Calculated properties

Formula & Space group & Case & Functional & Remark & Result \\
\hline
orthorhombic WMoIrAl & No. 47 & - & rev-vdW-DF2 & - & density of states within about 0.2 eV of the Fermi level 0.479 states/eV per atom \\
trigonal Sc$_2$HfIr$_2$ & No. 164 & uniaxial strain ∥ [11-20]: +0.75% & PBEsol & - & density of states within about 0.2 eV of the Fermi level 0.588 states/eV per atom; energy relative to the unstrained cell 0.500 meV/atom; uniaxial stress, positive in tension 1.090 GPa \\
rhombohedral Nb$_3$SeS$_5$ & No. 146 & - & rev-vdW-DF2 & - & density of states within about 0.2 eV of the Fermi level 0.619 states/eV per atom \\
rhombohedral V$_2$NbMoC$_3$ & No. 160 & - & PBEsol & - & density of states within about 0.2 eV of the Fermi level 0.568 states/eV per atom; shear modulus (Hill average) 124.7 GPa; Young's modulus (Hill average) 325.3 GPa; elastic constant C11 497.2 GPa; elastic constant C12 161.4 GPa; elastic constant C13 170.9 GPa \\
trigonal SrAu$_2$AgAl$_2$ & No. 164 & - & PBEsol & - & density of states within about 0.2 eV of the Fermi level 0.357 states/eV per atom; shear modulus (Hill average) 35.55 GPa; Young's modulus (Hill average) 92.12 GPa; elastic constant C11 152.7 GPa; elastic constant C12 66.62 GPa; elastic constant C13 45.45 GPa \\
orthorhombic NbTiMo$_2$ & No. 44 & - & HSE12s & - & density of states within about 0.2 eV of the Fermi level 0.650 states/eV per atom; mean Fermi velocity 4.830 10⁵ m/s \\
rock-salt lanthanum monoxide & - & +3% (001) biaxial strain & rVV10 & - & density of states within about 0.2 eV of the Fermi level 0.579 states/eV per atom; mean Fermi velocity 6.232 10⁵ m/s; energy relative to the unstrained cell 23.20 meV/atom; mean in-plane stress, positive in tension 6.761 GPa \\
hexagonal Ti$_4$GaSn & No. 187 & - & LAK & - & density of states within about 0.2 eV of the Fermi level 0.832 states/eV per atom \\
WIrCu & P4/nmm & on the lattice of RuIrCu & HSE06 & - & density of states within about 0.2 eV of the Fermi level 0.515 states/eV per atom \\
A15 Zr$_3$Sn & No. 223 & - & optB88-vdW & - & density of states within about 0.2 eV of the Fermi level 1.374 states/eV per atom \\
tetragonal RuRh$_4$Ga$_5$ & No. 123 & constrained to the RuRh$_4$Al$_5$ lattice & LDA (VWN) & - & density of states within about 0.2 eV of the Fermi level 0.262 states/eV per atom \\
hexagonal yttrium dialuminide & No. 191 & -1% (0001) biaxial strain & r2SCAN & - & density of states within about 0.2 eV of the Fermi level 0.383 states/eV per atom; mean Fermi velocity 6.455 10⁵ m/s; mean in-plane stress, positive in tension -1.799 GPa \\
hexagonal Cu$_3$Sn & No. 194 & +0.75% [1-100]/[11-20] shear strain & r2SCAN+rVV10 & doubtful & density of states within about 0.2 eV of the Fermi level 0.279 states/eV per atom \\
Y2ZnAl & Amm2 & - & vdW-DF3-opt1 & - & density of states within about 0.2 eV of the Fermi level 1.061 states/eV per atom; mean Fermi velocity 2.376 10⁵ m/s; energy relative to the Fm-3m structure 42.73 meV/atom \\
hexagonal NbW$_3$CN$_3$ & No. 187 & - & SCAN & - & density of states within about 0.2 eV of the Fermi level 0.328 states/eV per atom \\
orthorhombic Pt$_5$Al$_3$ & No. 65 & - & LDA & - & density of states within about 0.2 eV of the Fermi level 0.305 states/eV per atom \\
B2 CoGa & - & +2.25% [001]/[110] shear strain & MS2 & - & density of states within about 0.2 eV of the Fermi level 0.570 states/eV per atom; mean Fermi velocity 2.372 10⁵ m/s; energy relative to the unstrained cell 2.670 meV/atom; shear stress 3.177 GPa \\
monoclinic ScIn$_2$Te$_2$S$_2$ & No. 8 & - & PBEsol & - & density of states within about 0.2 eV of the Fermi level 0.389 states/eV per atom \\
trigonal HfTa$_3$C$_2$As$_2$ & No. 156 & - & r2SCAN & - & density of states within about 0.2 eV of the Fermi level 0.235 states/eV per atom \\
tetragonal BaAgAu$_2$Ga & No. 119 & - & HSE12 & - & density of states within about 0.2 eV of the Fermi level 0.339 states/eV per atom \\
Nb4Mo3Ni & Pmmm & - & WC & - & density of states within about 0.2 eV of the Fermi level 0.945 states/eV per atom \\
HfMoS3Te & P3m1 & at 4 GPa & r2SCAN+D3(BJ) & - & density of states within about 0.2 eV of the Fermi level 0.593 states/eV per atom \\
rhombohedral Pb$_3$Si$_2$ & No. 166 & - & r2SCAN+SOC & - & density of states within about 0.2 eV of the Fermi level 0.141 states/eV per atom \\
cubic LiCu$_3$ & No. 221 & - & mBEEF & - & density of states within about 0.2 eV of the Fermi level 0.331 states/eV per atom \\
SrLaAg2Si2 & P-3m1 & - & HSE06 & - & density of states within about 0.2 eV of the Fermi level 0.370 states/eV per atom \\
orthorhombic Mo$_5$Ru$_3$ & No. 65 & - & PBEsol & - & density of states within about 0.2 eV of the Fermi level 1.043 states/eV per atom \\
orthorhombic ZnRuGa & No. 63 & - & PBEsol & - & density of states within about 0.2 eV of the Fermi level 0.458 states/eV per atom; shear modulus (Hill average) 54.49 GPa; Young's modulus (Hill average) 147.0 GPa; Drude plasma energy (mean over directions) 4.021 eV; resistivity times mean free path, ρλ (mean over directions) 14.70 10⁻¹⁶ Ω m²; Poisson's ratio (Hill average) 0.349 \\
orthorhombic W$_2$NbSi$_6$ & No. 69 & - & PBEsol & - & density of states within about 0.2 eV of the Fermi level 0.273 states/eV per atom; shear modulus (Hill average) 170.8 GPa; Young's modulus (Hill average) 405.1 GPa; Poisson's ratio (Hill average) 0.186; longitudinal speed of sound in a polycrystal 7.228 km/s; transverse speed of sound in a polycrystal 4.490 km/s \\
rhombohedral RhCu & No. 166 & - & BEEF-vdW & - & density of states within about 0.2 eV of the Fermi level 1.463 states/eV per atom; mean Fermi velocity 3.234 10⁵ m/s; Drude plasma energy (mean over directions) 6.783 eV; Drude plasma energy (in the basal plane) 7.284 eV; Drude plasma energy (along c) 5.649 eV; resistivity times mean free path, ρλ (mean over directions) 5.224 10⁻¹⁶ Ω m² \\
trigonal RuCo$_2$Ag & No. 156 & - & LDA & - & density of states within about 0.2 eV of the Fermi level 0.975 states/eV per atom; mean Fermi velocity 3.112 10⁵ m/s; spin polarisation near the Fermi level -6.18 %; largest spin moment on one atom 1.744 μB \\
trigonal ZrNb$_3$C$_2$N$_2$ & No. 156 & constrained to the TaNb$_3$C$_2$N$_2$ lattice & r2SCAN & - & density of states within about 0.2 eV of the Fermi level 0.560 states/eV per atom \\
trigonal AsP & No. 164 & - & rVV10 & - & density of states within about 0.2 eV of the Fermi level 0.148 states/eV per atom \\